## melanothallite (Cu2OCl2), S on the O site, substitution level 1/6
v2-sregTM results
electronic density of states near the Fermi level (within about 0.4 eV): 0.657 states/eV per atom

## Ti5Te8 in C2/m, #12
optB88-vdW results
electronic density of states near the Fermi level (within about 0.4 eV): 0.846 states/eV per atom

## L12 FeNi3 in Pm-3m, #221, Al on the Fe site, substitution level 1/8
r²SCAN+rVV10 results
electronic density of states near the Fermi level (within about 0.4 eV): 0.578 states/eV per atom
spin polarization P close to the Fermi level: -51.89 %
M_tot per cell: 37.67 Bohr magnetons
largest atomic spin magnetic moment: 3.199 Bohr magnetons

## Cu2Ni7La3 in C2/m, #12
HISS results
electronic density of states near the Fermi level (within about 0.4 eV): 0.394 states/eV per atom